Computed values

Task: estimate the PBEsol result for anatase TiO2 with 1 Al for Ti and 1 interstitial Li in 8 formula units (lowest arrangement found, stress-free, space group P222) (remark: not checked against measurements).
Answer: frequency of the lowest optical mode at Γ in the 25-atom cell without LO-TO splitting 77 cm-1 and ω_max(Γ) (optical modes, 25-atom cell, no LO-TO splitting) 804 cm-1

Q: What does PBEsol give for anatase TiO2 with 4 Ga for Ti and 2 O vacancies in 8 formula units (lowest arrangement found, stress-free, space group P1) (remark: not checked against measurements; the anatase cell is probably only metastable; the anatase cell is partly reconstructed)?
A: The frequency of the lowest optical mode at Γ in the 22-atom cell without LO-TO splitting is 78 cm-1 and the ω_max(Γ) (optical modes, 22-atom cell, no LO-TO splitting) is 999 cm-1.

Q: What does PBEsol give for Ruddlesden-Popper Sr3Ti2O7 ((001) film at +0.5% biaxial strain, space group I4/mmm) (remark: not checked against measurements)?
A: The frequency of the lowest optical mode at Γ in the 24-atom cell without LO-TO splitting is 39 cm-1 and the ω_max(Γ) (optical modes, 24-atom cell, no LO-TO splitting) is 802 cm-1.

Task: estimate the PBEsol result for TiO2 in the rutile structure with Ti partially replaced by Mg and Ta (1 and 2, respectively, in 8 formula units) (minimum-energy arrangement among those tried, cell and ions relaxed to zero stress, Imm2) (remark: not checked against measurements).
Answer: frequency of the lowest optical mode at Γ in the 24-atom cell without LO-TO splitting 20 cm-1 and ω_max(Γ) (optical modes, 24-atom cell, no LO-TO splitting) 850 cm-1

Task: estimate the PBEsol result for a (100) superlattice of rutile TiO2 and HfO2 (3 and 3 cation planes in turn, stress-free, space group P2) (remark: not checked against measurements).
Answer: frequency of the lowest optical mode at Γ in the 36-atom cell without LO-TO splitting 70 cm-1 and ω_max(Γ) (optical modes, 36-atom cell, no LO-TO splitting) 815 cm-1

Q: What does PBEsol give for perovskite BaTiO3 with 2 interstitial H and 1 Ba vacancy in 8 formula units (lowest arrangement found, stress-free, space group P1) (remark: not checked against measurements)?
A: The frequency of the lowest optical mode at Γ in the 41-atom cell without LO-TO splitting is 78 cm-1 and the ω_max(Γ) (optical modes, 41-atom cell, no LO-TO splitting) is 3575 cm-1.

Task: estimate the PBEsol result for rock-salt MgO ((001) film clamped to the lattice of NbN, space group I4/mmm) (remark: not checked against measurements).
Answer: frequency of the lowest optical mode at Γ in the 16-atom cell without LO-TO splitting 212 cm-1 and ω_max(Γ) (optical modes, 16-atom cell, no LO-TO splitting) 568 cm-1

Task: estimate the PBEsol result for a periodically repeated stack of (001)-oriented TiO2 and SiO2 layers on a common anatase lattice (periodic 2/2 stack of cation planes, vanishing stress tensor, sp. gr. P21/m) (remark: not checked against measurements).
Answer: frequency of the lowest optical mode at Γ in the 24-atom cell without LO-TO splitting 127 cm-1 and ω_max(Γ) (optical modes, 24-atom cell, no LO-TO splitting) 880 cm-1

Task: estimate the PBEsol result for the anatase modification of TiO2 (Imma phase under +1% (100) epitaxial strain) (remark: not checked against measurements).
Answer: frequency of the lowest optical mode at Γ in the 24-atom cell without LO-TO splitting 64 cm-1 and ω_max(Γ) (optical modes, 24-atom cell, no LO-TO splitting) 798 cm-1

Task: estimate the PBEsol result for TiO2 in the rutile structure with Ti partially replaced by Be and W (1 and 1, respectively, in 8 formula units) (lowest-energy configuration found, zero stress, space group P1) (remark: not checked against measurements; the rutile cell is partly reconstructed).
Answer: frequency of the lowest optical mode at Γ in the 24-atom cell without LO-TO splitting 73 cm-1 and ω_max(Γ) (optical modes, 24-atom cell, no LO-TO splitting) 901 cm-1

Q: What does PBEsol give for perovskite YAlO3 (stress-free, space group Pnma) (remark: not checked against measurements)?
A: The frequency of the lowest optical mode at Γ in the 20-atom cell without LO-TO splitting is 128 cm-1 and the ω_max(Γ) (optical modes, 20-atom cell, no LO-TO splitting) is 716 cm-1.

Q: What does PBEsol give for aluminum-doped TiO2 anatase (2 Al in place of titanium and 1 vacant oxygen site in 8 formula units) (lowest arrangement found, (001) film at -2% biaxial strain, space group P-1) (remark: not checked against measurements; the anatase cell is partly reconstructed; functionals give different forms of the anatase cell; its symmetry isn't settled)?
A: The frequency of the lowest optical mode at Γ in the 23-atom cell without LO-TO splitting is 13 cm-1 and the ω_max(Γ) (optical modes, 23-atom cell, no LO-TO splitting) is 941 cm-1.

Task: estimate the PBEsol result for rutile TiO2 with 2 Ga for Ti and 1 O vacancy in 8 formula units (lowest arrangement found, (110) film clamped to the lattice of SnO2, space group P1) (remark: not checked against measurements; for one orientation of the dopants).
Answer: frequency of the lowest optical mode at Γ in the 23-atom cell without LO-TO splitting 79 cm-1 and ω_max(Γ) (optical modes, 23-atom cell, no LO-TO splitting) 805 cm-1

Q: What does PBEsol give for the perovskite compound SrHfO3 ((001)-oriented film under +2% biaxial strain, Pnma phase) (remark: not checked against measurements)?
A: The frequency of the lowest optical mode at Γ in the 20-atom cell without LO-TO splitting is 72 cm-1 and the ω_max(Γ) (optical modes, 20-atom cell, no LO-TO splitting) is 789 cm-1.

Task: estimate the PBEsol result for rock-salt MgO with 4 Be for Mg in 16 formula units (one quasi-random cell, (001) film at +1% biaxial strain, space group P1) (remark: not checked against measurements).
Answer: frequency of the lowest optical mode at Γ in the 32-atom cell without LO-TO splitting 162 cm-1 and ω_max(Γ) (optical modes, 32-atom cell, no LO-TO splitting) 943 cm-1

Task: estimate the PBEsol result for perovskite SrTiO3 with 4 Sr replaced by Ca in a supercell of 8 formula units (one quasi-random cell, (001) film at -3% biaxial strain, space group P42mc) (remark: not checked against measurements; for one orientation of the dopants).
Answer: frequency of the lowest optical mode at Γ in the 40-atom cell without LO-TO splitting 54 cm-1 and ω_max(Γ) (optical modes, 40-atom cell, no LO-TO splitting) 836 cm-1

Task: estimate the PBEsol result for rocksalt MgO with 2 Mg replaced by Be in a supercell of 16 formula units (lowest arrangement found, stress-free, space group Cc) (remark: not checked against measurements).
Answer: frequency of the lowest optical mode at Γ in the 32-atom cell without LO-TO splitting 183 cm-1 and ω_max(Γ) (optical modes, 32-atom cell, no LO-TO splitting) 854 cm-1

Q: What does PBEsol give for the Sr2HfO4 member of the Ruddlesden-Popper homologous series (space group P42/ncm, zero stress) (remark: not checked against measurements)?
A: The frequency of the lowest optical mode at Γ in the 28-atom cell without LO-TO splitting is 44 cm-1 and the ω_max(Γ) (optical modes, 28-atom cell, no LO-TO splitting) is 816 cm-1.

Task: estimate the PBEsol result for anatase-type TiO2 containing 2 interstitial H and 1 Ti-site Mg for every 16 formula units (lowest-energy configuration found, zero stress, space group P1) (remark: not checked against measurements).
Answer: frequency of the lowest optical mode at Γ in the 50-atom cell without LO-TO splitting 72 cm-1 and ω_max(Γ) (optical modes, 50-atom cell, no LO-TO splitting) 3334 cm-1

Task: estimate the PBEsol result for a (111) superlattice of perovskite SrTiO3 and SrZrO3 (1 and 3 cation planes in turn, stress-free, space group P21/c) (remark: not checked against measurements).
Answer: frequency of the lowest optical mode at Γ in the 40-atom cell without LO-TO splitting 76 cm-1 and ω_max(Γ) (optical modes, 40-atom cell, no LO-TO splitting) 793 cm-1

Q: What does PBEsol give for TiO2 in the rutile structure with Ti partially replaced by Be and Sb (1 and 2, respectively, in 8 formula units) (lowest-energy configuration found, zero stress, space group P1) (remark: not checked against measurements; the rutile cell is partly reconstructed)?
A: The frequency of the lowest optical mode at Γ in the 24-atom cell without LO-TO splitting is 95 cm-1 and the ω_max(Γ) (optical modes, 24-atom cell, no LO-TO splitting) is 857 cm-1.

Q: What does PBEsol give for anatase-type TiO2 containing 1 interstitial H and 1 Ti-site B for every 8 formula units (lowest-energy configuration found, zero stress, space group P1) (remark: not checked against measurements)?
A: The frequency of the lowest optical mode at Γ in the 25-atom cell without LO-TO splitting is 60 cm-1 and the ω_max(Γ) (optical modes, 25-atom cell, no LO-TO splitting) is 2888 cm-1.

Q: What does PBEsol give for rock-salt MgO with 1 Be for Mg in 16 formula units ((111) film clamped to the lattice of VN, space group Cm) (remark: not checked against measurements)?
A: The frequency of the lowest optical mode at Γ in the 32-atom cell without LO-TO splitting is 206 cm-1 and the ω_max(Γ) (optical modes, 32-atom cell, no LO-TO splitting) is 693 cm-1.

Q: What does PBEsol give for rutile TiO2 with 2 La for Ti and 1 O vacancy in 8 formula units (lowest arrangement found, (101) film clamped to the lattice of MoO2, space group P1) (remark: not checked against measurements; the rutile cell is probably only metastable; the rutile cell is partly reconstructed; for one orientation of the dopants)?
A: The frequency of the lowest optical mode at Γ in the 23-atom cell without LO-TO splitting is 58 cm-1 and the ω_max(Γ) (optical modes, 23-atom cell, no LO-TO splitting) is 853 cm-1.

Task: estimate the PBEsol result for rutile TiO2 codoped with 1 Y_Ti and 1 F_O per 8 f.u. (lowest-energy arrangement identified, zero stress, space group Cm (No. 8)) (remark: not checked against measurements).
Answer: frequency of the lowest optical mode at Γ in the 24-atom cell without LO-TO splitting 51 cm-1 and ω_max(Γ) (optical modes, 24-atom cell, no LO-TO splitting) 807 cm-1

Task: estimate the PBEsol result for the Ruddlesden-Popper phase Sr3Ti2O7 with 2 La-for-Sr and 2 Al-for-Ti substitutions per 2 formula units (most stable of the configurations tested, unstressed P21/m structure) (remark: not checked against measurements; its symmetry isn't settled; a negative frequency is imaginary).
Answer: frequency of the lowest optical mode at Γ in the 24-atom cell without LO-TO splitting -13 cm-1 and ω_max(Γ) (optical modes, 24-atom cell, no LO-TO splitting) 793 cm-1

Q: What does PBEsol give for rutile TiO2 with 1 Al for Ti and 1 interstitial H in 8 formula units (lowest arrangement found, (110) film clamped to the lattice of SnO2, space group P1) (remark: not checked against measurements)?
A: The frequency of the lowest optical mode at Γ in the 25-atom cell without LO-TO splitting is 55 cm-1 and the ω_max(Γ) (optical modes, 25-atom cell, no LO-TO splitting) is 3080 cm-1.

Task: estimate the PBEsol result for rutile TiO2 ((100) film strained 25% of the way to the lattice of IrO2, space group P42nm) (remark: not checked against measurements).
Answer: frequency of the lowest optical mode at Γ in the 24-atom cell without LO-TO splitting 42 cm-1 and ω_max(Γ) (optical modes, 24-atom cell, no LO-TO splitting) 800 cm-1

Task: estimate the PBEsol result for the perovskite compound SrZrO3 ((110) film, 0% epitaxial strain, P-1 structure) (remark: not checked against measurements).
Answer: frequency of the lowest optical mode at Γ in the 20-atom cell without LO-TO splitting 95 cm-1 and ω_max(Γ) (optical modes, 20-atom cell, no LO-TO splitting) 777 cm-1

Task: estimate the PBEsol result for perovskite BaTiO3 with 2 Sn for Ti in 8 formula units (one quasi-random cell, stress-free, space group Cm) (remark: not checked against measurements).
Answer: frequency of the lowest optical mode at Γ in the 40-atom cell without LO-TO splitting 93 cm-1 and ω_max(Γ) (optical modes, 40-atom cell, no LO-TO splitting) 769 cm-1

Task: estimate the PBEsol result for TiO2:Te (rutile, 1 Te_Ti in 8 f.u.) (stress-free, space group Cm) (remark: not checked against measurements).
Answer: frequency of the lowest optical mode at Γ in the 24-atom cell without LO-TO splitting 44 cm-1 and ω_max(Γ) (optical modes, 24-atom cell, no LO-TO splitting) 772 cm-1

Q: What does PBEsol give for rutile TiO2 with 3 Ge for Ti in 8 formula units (one quasi-random cell, stress-free, space group C2/m) (remark: not checked against measurements)?
A: The frequency of the lowest optical mode at Γ in the 24-atom cell without LO-TO splitting is 84 cm-1 and the ω_max(Γ) (optical modes, 24-atom cell, no LO-TO splitting) is 806 cm-1.